Simulation summary

At the PET-MAD-S 1.6 (machine-learned potential) level, Rh2CdSn3 [Fmmm] shows a Voigt–Reuss–Hill shear modulus of 23.78 GPa, an aggregate Young's modulus Y (VRH) of 65.93 GPa, a Poisson's ratio (Voigt–Reuss–Hill average) of 0.386, a polycrystalline longitudinal sound velocity of 3.843 km s⁻¹, a S-wave velocity of the polycrystalline material of 1.655 km s⁻¹ and a Debye temperature ΘD from the average sound velocity of 200.2 K.

At the HSE level, CsRb2KH4 [P4/mmm, no. 123] ((001) plane strained biaxially by -4.5%) shows a computed energy gap of 3.14 eV.